| compound | system | method | length of the new N-H bond in the product (shorter of two) [Å] | length of the new N-H bond in the product (longer of two) [Å] |
|---|---|---|---|---|
| β-Si3N4(0001) surface with 6.0 NH2 groups and 6.0 NH groups per nm² | etch step (*N)Si(OH)3 + H2O(g) → *NH + Si(OH)4(g) (H2O breaking the last Si-N back bond, with a neighbouring group of the surface as the proton's relay; once the site has reacted with 2 H2O), 1.50 nm² slab model | r2SCAN+rVV10 | 1.01 | 1.01 |